Simulation summary

orthorhombic ordered Cr5Sn0.5Ge0.5 in Cmmm, m/n superlattice, m = 1, n = 1
functional: r²SCAN
mean Ge–neighbor distance (14 nearest neighbors): 2.668 Å

tetragonal UAsSe in P4/nmm
functional: HSE06
density of states N(E) averaged over approximately E_F ± 0.4 eV: 0.387 states/eV per atom
spin polarisation near the Fermi level: 67.50 %
highest spin moment of any atom: 2.358 μB
experiment: ordered moment 1.36 μB (for U, neutron diffraction)